one Cl atom replacing one O atom in amorphous In-Ga-Zn oxide (In:Ga:Zn atomic ratio 3:2:1) by HSE06 (relaxed in HSE06) (remark: a learned potential made the glass; not checked against measurements; a lower hop is often missed; one hop doesn't show how mobile it is; the sites that gave a value needn't be typical) -> standard deviation over sites of the lowest single-hop barrier (charge +1, Cl moves to another place) 1.13 eV
hydroxylated monoclinic HfO₂(001) surface bearing 7.6 bridging OH per nm², reaction O-H* + O-Ti(OiPr)3* → (O)2Ti(OiPr)2* + iPrOH (later ligand exchange; following O-H* + Ti(OiPr)4 → O-Ti(OiPr)3* + iPrOH; the grafted Ti is bonded to two O and one OH of the surface), 1.06 nm² cell by RPBE//r2SCAN+rVV10 (remark: r2SCAN+rVV10 missed its lab check on barriers; the path ends above the lowest product, and the step's own rise may be far lower) -> overall barrier (largest rise from any state to a later one, desorption included) 0.93 eV